First-principles data

| crystal | symmetry | system | theory | remark | adsorbate height h_N measured from the film's topmost atom [Å] | shortest N–Rh adsorbate–substrate distance [Å] |
|---|---|---|---|---|---|---|
| metallic rhodium | Fm-3m | free-standing (110) nanofilm (thickness 1.21 nm), 9 atomic layers thick, top surface covered by an ordered nitrogen overlayer at 9.8 atoms nm⁻² | DFT (r2SCAN) | magnetic here, unlike the bulk, perhaps spuriously | -0.12 | 1.91 |